Calculated properties

* monoclinic SnSc7GeTe2 (Cm, #8): BEEF-vdW (remark: doubtful: it includes the strain energy of another functional's geometry) energy of mixing from Sc7Ge2Te2 and Sc7Sn2Te2 in the Imm2 structure 2.273 meV/atom
* tetragonal Ir2TiCaGe (I-4m2, #119), (100) slab, 6.0 Å thick layer: DFT (PBEsol) work function 3.85 eV
* tetragonal CuTiGeSi (P4/nmm, #129), (100) slab, 5.4 Å thick layer: CHGNet 0.3.0 (machine-learned potential) surface energy 1.09 J/m2
* tetragonal Au5Ba2Ge3 (P-4m2, #115), neutral vacant Au site (site 2 of 4), relative to the pure elements, supercell of 30 atoms: DFT (LDA) (remark: doubtful: it includes the strain energy of another functional's geometry) formation energy 1.09 eV
* Cu3Au-type Pt3V, substitutional Ta on the Pt site, 1 out of 24: PBEsol+DMFT largest lasting moment of a d shell in the paramagnet 1.612 μB, largest instantaneous moment of a d shell 2.343 μB
* ScAgTe2 (P2/m), neutral Te vacancy (site 2 of 2), 32-atom cell: DFT (PBEsol) calculated widest gap near the Fermi level 0.443 eV, calculated gap between filled and empty levels 0.443 eV
* U2Ni12P7 (P-6), Hf substituting for U (18-fold site), 1 in 4: hybrid DFT (HSE06) (remark: doubtful: it includes the strain energy of another functional's geometry) substitution energy -0.11 eV
* monoclinic ordered Sn0.375Ge0.625 (Cm, #8), substitutional Al on the Sn site (site 3 of 3), 1 out of 12: LAK (remark: doubtful: it includes the strain energy of another functional's geometry) substitution energy 0.09 eV
* monoclinic ReMo4S9Te (Cm, #8), two-dimensional structure, thickness of 2 layers: rVV10 (remark: doubtful) work function 4.12 eV
* orthorhombic GaRuMg (Amm2, #38), (100) slab, 6.3 Å thick layer: DFT (r2SCAN) surface energy 1.44 J/m2
* monoclinic Ag5Zr (C2/m, #12): DFT (r2SCAN) calculated band gap 0.00 eV
* trigonal BeSrSbH (P3m1, #156), (11-20) slab, 16.8 Å thick layer: MS-PBEl electron affinity 2.81 eV
* monoclinic Au2InSb (Pm, #6): DFT (r2SCAN) lattice constant a 4.144 Å, lattice constant b 3.957 Å, lattice constant c 5.559 Å
* monoclinic Y2Mg3Si3N8 (Pm, #6), neutral vacant N site (site 4 of 6), relative to the pure elements, supercell of 32 atoms: SevenNet-l3i5+D3(BJ) (machine-learned potential) formation energy 3.67 eV
* rhombohedral AgPtRu2 (R3m, #160), (11-20) slab, 4.1 Å thick layer: DFT (PBEsol) calculated band gap 0.00 eV
* trigonal Ga3Co2RuSc3 (P31m, #157), neutral Ru-on-Ga antisite defect, simulation box of 27 atoms: DFT (r2SCAN) density of states within about 0.4 eV of the Fermi level 0.717 states/eV per atom, spin polarisation near the Fermi level -16.62 %, net spin moment of the cell 4.782 μB, largest spin moment on one atom 1.329 μB
* CaCo6Sb4 (P-6m2), neutral Co vacancy (10-fold site), 33-atom cell: r²SCAN+rVV10 density of states within about 0.4 eV of the Fermi level 0.579 states/eV per atom, spin polarisation near the Fermi level -26.02 %, net spin moment of the cell 17.77 μB, largest spin moment on one atom 1.386 μB
* monoclinic Al2Sr3As4 (C2/c, #15): r²SCAN0 calculated band gap 2.65 eV
* monoclinic AlNiPt2Co2 (C2/m, #12), (010) slab, 7.4 Å thick layer: MACE-MPA-0 (machine-learned potential) surface energy 1.94 J/m2
* LaY5N6 (C2/m): DFT (r2SCAN) bulk modulus 161 GPa
* orthorhombic NbZrHf2N4 (Pmm2, #25): OFR2 density of states within about 0.4 eV of the Fermi level 0.330 states/eV per atom
* tetragonal PdPt2 (I4/mmm, #139), (110) slab, 3.9 Å thick layer: DFT (PBEsol) (remark: doubtful) density of states within about 0.2 eV of the Fermi level 1.838 states/eV per atom
* Au3In4 (I-43d), neutral In-on-Au antisite, 28-atom cell: HSEsol density of states within about 0.4 eV of the Fermi level 0.299 states/eV per atom
* orthorhombic BiLaO2IBr (Imm2, #44): r²SCAN+D3(BJ) mean electron effective mass 0.29 m_e